Calculated properties

r2SCAN meta-GGA run on amorphous oxide of In and Ga in the atomic ratio 1:1, O atom (bonded to 4 In; 3.54 Å from the defect) at interstitial H (charge +1; as a hydroxyl; nearest metals Ga at 2.4 Å, In at 2.6 Å, In at 2.6 Å, In at 2.7 Å and In at 2.9 Å) (remark: such values missed their lab check; a learned potential made the glass) finished: ¹⁷O quadrupole coupling constant (C_Q) = 1.56 MHz, EFG asymmetry parameter η = 0.85
transition-state theory on r2SCAN+rVV10 run on a single Si adatom on Mo(211) (remark: this method missed its lab check on barriers; the slab's magnetism may be an artefact; the prefactor is assumed, and may be tenfold off) finished: per-path rate constant for adatom exchange with a surface atom at 25 °C = 5.8e-18 s⁻¹, per-path rate constant for adatom exchange with a surface atom at 100 °C = 5.9e-12 s⁻¹, per-path rate constant for adatom exchange with a surface atom at 250 °C = 4.2e-05 s⁻¹, per-path rate constant for adatom exchange with a surface atom at 400 °C = 0.26 s⁻¹
r2SCAN+rVV10//rev-vdW-DF2 run on CHC(CF3)O* + O* -> CC(CF3)O* + OH* on Rh (100) (remark: the same calculation in rev-vdW-DF2 missed its lab check) finished: Ea relative to separately adsorbed reactants = 0.94 eV
HSE06 hybrid DFT run on N_O with added H near the a-SiO2/a-InGaZnO4 interface, a-InGaZnO4 side of interface 1, d = 6.5 Å (remark: one site in one model; includes a wider rearrangement of the stack; its depth differs with its charge; not checked against measurements) finished: E_bind of H (isolated-atom reference, positive = stable against loss of the atom), same charge +1 with and without the atom = 3.32 eV
r2SCAN + T-matrix and Boltzmann transport run on alpha-Al2O3 in R-3c, Si in an interstitial position, charge state +2, free-carrier scattering neglected, defect concentration 1 × 10²⁰ cm⁻³, directionally averaged (remark: this method missed its lab check on dopants that give free carriers; the defect's scattering is probably a little low) finished: κ_lat at 300 K with defect-induced IFC changes alone (defect mass set to zero) = 25.9 W/mK
r2SCAN+rVV10 run on six-coordinated surface site of GaF3(01-12), reaction Ga(OCH3)* + F* + CH3OH(g) → Ga(OCH3)2* + HF(g) at a top Ga atom (originally bonded to 6 F), 2.01 nm^2 surface supercell (remark: not checked against measurements; a state may be metastable) finished: ligand-uptake reaction energy = -0.03 eV
HSE06 hybrid DFT run on diamond cubic Si, substitutional Se neighboring substitutional S, charge +1, spin 1/2, about C3v symmetry, nucleus: Si with 3 Si at 2.33 to 2.35 Å and 1 Se at 2.41 Å, 4.77 Å from the atom with the most spin, mean of 3 alike (remark: probably depends on the cell's size; sensitive to the k-mesh) finished: integrated spin magnetization in the atom's Voronoi volume = 0.046 electrons, s contribution to the site's PAW-sphere spin magnetisation = 0.002 electrons, p-projected spin magnetization within the atom's PAW sphere = 0.014 electrons, integrated d spin density inside the atomic PAW sphere = 0.001 electrons
DD-PBE0 on r2SCAN geometries run on isolated Rh atom dissolved in low-density a-SiO2, charge state q = +2, electron chemical potential at midgap, average over the cells' most stable sites (remark: not checked against measurements; the glass is a bond-switching model) finished: solution energy relative to a free rhodium atom = 0.30 eV
HSE06 hybrid DFT run on β-Si3N4, Si-on-N antisite neighboring an Al-for-Si substitution, N site type: 3 × Si at mean 1.74 Å, spin polarization 0 μB at q = 0 and 1 μB at q = -1, metastable minimum used for q = 0 (remark: one charge is never the lowest (negative U); the pair isn't bound at some charges; such values missed their lab check) finished: reorganization energy in charge state 0, from the optimized geometry of charge state -1 = 1.23 eV, SHR in charge state 0, from the geometry of charge state -1 = 27, effective vibrational energy ħΩ of the charge 0 state along the 0/-1 configuration coordinate = 40 meV, reorganization energy in charge state -1, from the optimized geometry of charge state 0 = 1.42 eV, SHR in charge state -1, from the geometry of charge state 0 = 35, effective vibrational energy ħΩ of the charge -1 state along the 0/-1 configuration coordinate = 37 meV
binary-encounter-Bethe (BEB) theory on G0W0 levels//ωB97X-D3(BJ) run on gaseous CuF2, name: copper difluoride (remark: not checked against measurements) finished: total electron-impact ionization cross section at 15 eV = 0.118 Å², total electron-impact ionization cross section at 20 eV = 1.04 Å², total electron-impact ionization cross section at 30 eV = 2.64 Å², total electron-impact ionization cross section at 50 eV = 4.37 Å², total electron-impact ionization cross section at 70 eV = 5.15 Å², total electron-impact ionization cross section at 100 eV = 5.59 Å²
harmonic transition-state theory on optB88-vdW//rev-vdW-DF2 run on reaction N2H4* → NH2NH* + H* on Ru(0001) precovered with 1.3 COD per nm², 1.59 nm² cell, cod: 1,5-cyclooctadiene (remark: the same calculation in rev-vdW-DF2 missed its lab check on clean surfaces' barriers; any barrier to entering the layer is left out) finished: log10 of the reactive uptake coefficient at 300 °C, excluding site blocking by the layer = -0.1
HSE06 hybrid DFT run on monoclinic ZrO2 in P2_1/c, As-for-Zr substitution, total magnetic moment 1 μB for q = -2 and 0 μB for q = -3 (remark: one charge is never the lowest (negative U); the same atoms are lower as another defect; the host also self-traps holes; such values missed their lab check) finished: spectral width of the emission at T = 0 K (h⁺ capture, initial q = -3) = 0.50 eV
RPBE-D3//r2SCAN+rVV10 run on EtSH adsorbed on bare anatase TiO2(001), coverage 0.78 per nm², reacted: split into C2H5S (on Ti) and H (on O), 1 S-H bond opened (remark: not checked against measurements; the real surface's reconstruction is left out; the surface is metastable, as it has a lower form; other products may be lower) finished: reactive adsorption energy relative to the gas-phase molecule (negative = exothermic) = -1.58 eV
r2SCAN+rVV10 run on polar orthorhombic (Pca21) HfO2 with S on 6.25% of the anion sites, stress-free, Hf32O60S4 cell, single domain, axis 1 the long one and 3 along the polarization as counted from fluorite (remark: not checked against measurements) finished: elastic tensor component C44 = 60 GPa, elastic tensor component C55 = 95 GPa, elastic tensor component C66 = 130 GPa
r2SCAN meta-GGA run on amorphous In-Ga-Zn oxide (In:Ga:Zn = 1:1:2), O atom (neighbours Ga at 1.86 Å (which has 4 O), Zn at 1.92 Å (4 O), In at 2.16 Å (6 O); 2.36 Å from the defect) at interstitial H (charge -1; as H on metal; nearest metals Zn at 1.6 Å, Ga at 1.8 Å, Zn at 2.9 Å, Ga at 3.0 Å and Ga at 3.3 Å) (remark: not checked against measurements; a learned potential made the glass; usually not the lowest form at this charge; includes a lasting rearrangement of the glass; without the cell's charged background, about 0.2 eV higher per unit of positive charge; with the core hole its sign may differ) finished: O 1s binding energy shift in the initial-state approximation, relative to the O mean in the pristine film = -0.96 eV, initial-state contribution to the O 1s binding energy shift, referenced to the same atom with no defect present = -1.43 eV
optB86b-vdW on r2SCAN geometries run on Al3Ru2 in I4/mmm, Pd diffusion by exchange with a vacancy, substituting for Ru, as a complex with a vacant Ru site (remark: not checked against measurements) finished: impurity–vacancy binding energy (positive if attractive) = 0.17 eV
harmonic transition-state theory on rev-vdW-DF2 run on reaction Ni(dmap)2* → Ni(CH3N(CH3)CH2C(CH3)O)(dmap)* + H* on Ni/Si-terminated NiSi(010) (axes b < a < c), dmap: 1-dimethylamino-2-propoxide (remark: this method missed its lab check on barriers; a much lower path may exist) finished: base-10 logarithm of the forward reaction rate constant in s⁻¹ at 200 °C = -0.5, base-10 logarithm of the forward reaction rate constant in s⁻¹ at 300 °C = 1.9, base-10 logarithm of the forward reaction rate constant in s⁻¹ at 400 °C = 3.7, lg(k_rev/s⁻¹) at 300 °C, site-normalised, unit coverages = -0.3, common logarithm of the reaction probability per molecule striking the surface from the gas at 300 °C = 0.0
HSE06 hybrid DFT run on rhombohedral AlLaO3 in R-3c, interstitial Fe diffusion, path: the lowest for long-range travel along one line, charge +3 (remark: not checked against measurements) finished: diffusion barrier = 2.16 eV
rev-vdW-DF2 run on amorphous InGaZnO4 with 6.9 OH per nm², band of the bend of OH bonded to Ga and In (the highest in wavenumber of 3 such; 2 modes per cell) at the reacting site after the step O-H* + MoO2Cl2 → O-MoO2Cl* + HCl, 1.2 nm² cell (remark: such values missed their lab check in r2SCAN+rVV10; one small patch, and a learned potential made the glass; the product may have lower forms) finished: harmonic freq. (intensity-weighted avg.) = 1087 cm^-1
ωB97X-D3(BJ) run on the transition state of the gas-phase ligand exchange MoO2Br2 + Ga(CH3)3 → MoO2(CH3)Br + Ga(CH3)2Br, singlet path finished: unsigned imaginary frequency νi = 108 cm^-1, r_O–Ga (extra reactant–reactant bond) = 2.19 Å, Mayer bond order for the additional inter-reactant O-Ga bond = 0.19, Hirshfeld group charge Q of the atoms originating from the first reactant = 0.06 e
r2SCAN meta-GGA run on amorphous oxide of In and Zn in the atomic ratio 5:1, O atom (bonded to 3 In and 1 Zn; 3.70 Å from the defect) at an O vacancy (charge +2; the missing O was bonded to 2 In and 2 Zn; nearest metals Zn at 2.3 Å, In at 2.4 Å, In at 2.4 Å, Zn at 2.7 Å and In at 3.8 Å) (remark: not checked against measurements; a learned potential made the glass; without the cell's charged background, about 0.2 eV higher per unit of positive charge; with the core hole its sign may differ) finished: O 1s binding energy shift in the initial-state approximation, relative to the O mean in the pristine film = 0.15 eV, initial-state contribution to the O 1s binding energy shift, referenced to the same atom with no defect present = -0.17 eV
transition-state theory on ωB97M-V//PBE0-D3(BJ) run on gas-phase reaction SnH3Ph → SnH2 + C6H6 (remark: not checked against measurements) finished: log10 of the high-pressure-limit unimolecular rate constant k∞ in s⁻¹ at 200 °C = -11.5, log10 of the high-pressure-limit unimolecular rate constant k∞ in s⁻¹ at 300 °C = -7.1, log10 of the high-pressure-limit unimolecular rate constant k∞ in s⁻¹ at 400 °C = -4.0
TASK run on near-interfacial V_O defect with one S atom added, a-Al2O3 on a-InGaZnO4, a-InGaZnO4 side of interface 1, d = 2.4 Å (remark: one site in one model; shallow levels aren't counted; the passivant doesn't stay bonded at the defect; includes a wider rearrangement of the stack; a more oxidized form may be more stable; a charge that is stable in HSE06 wasn't tried in r2SCAN) finished: equilibrium charge state for EF = E_VBM of a-InGaZnO4 = 6 e
r2SCAN meta-GGA run on sinoite (Si2N2O), B-for-Si substitution, total magnetic moment 2 μB for q = +1 and 1 μB for q = 0 (remark: one charge would lose its carrier to a band; this method missed its lab check) finished: transition level ε(+1/0) measured from the VBM = -0.18 eV, transition level ε(+1/0) measured down from the CBM = 5.81 eV